Calculated properties

| Compound | Case | Functional | Remark | out-of-plane IR intensity per cell [km/mol] |
|---|---|---|---|---|
| α-cristobalite SiO2(101) with 4.9 single silanols per nm² | band of the bend of OH bonded to Si (mixed with the Si-O stretch of OH bonded to Si; motion of the slab's own bonds; 2 modes per cell) at the reacting site before the step O-H* + HfCp(NMe2)3 → O-Hf(C5H5)(NMe2)2* + HNMe2, 1.6 nm² cell | rev-vdW-DF2 | not checked against measurements | 15 |